{"formula": "Pb₂Ce₂N₂Se₃(101̄7) surface", "sg": "No. 166", "xc": "r2SCAN meta-GGA", "surface energy γ [J m⁻²]": 0.41}
{"formula": "Pt2SnO6", "sg": "Pm", "case": "(101) surface", "xc": "r2SCAN meta-GGA", "surface energy γ [J m⁻²]": 0.58}
{"formula": "SrSn₃O₄(303̄1) surface", "sg": "No. 190", "xc": "r2SCAN meta-GGA", "remark": "may be polar", "surface energy γ [J m⁻²]": 0.57}
{"formula": "Hf2ON2", "sg": "P1", "case": "(1-31) surface", "xc": "r²SCAN+rVV10", "surface energy γ [J m⁻²]": 1.74}
{"formula": "NbNOF₆(113) surface", "sg": "No. 101", "xc": "r²SCAN+rVV10", "surface energy γ [J m⁻²]": 0.21}
{"formula": "NO2F", "sg": "Cmc21", "case": "(021) surface", "xc": "r²SCAN+rVV10", "surface energy γ [J m⁻²]": 0.16}
{"formula": "AgTe₄(011̄2) surface", "sg": "No. 166", "xc": "r²SCAN+rVV10", "surface energy γ [J m⁻²]": 0.44}
{"formula": "Nb₆IrSi(100) surface", "sg": "No. 210", "xc": "r2SCAN meta-GGA", "surface energy γ [J m⁻²]": 2.50}